Simulation summary

reaction Ru(Me-amd)2* → Ru(CH3NC(CH2)NCH3)(Me-amd)* + H* on Ru(10-11), Me-amd: N,N'-dimethylacetamidinate | rev-vdW-DF2 (remark: this method missed its lab check) | activation barrier relative to the adsorbed reactant: 0.23 eV
the reaction CH4* → CH3* + H* on Mo(111) | r2SCAN+rVV10//rev-vdW-DF2 (remark: the same calculation in rev-vdW-DF2 missed its lab check) | activation barrier relative to the adsorbed reactant: 0.68 eV | apparent activation barrier, referenced to the gas-phase reactant: 0.41 eV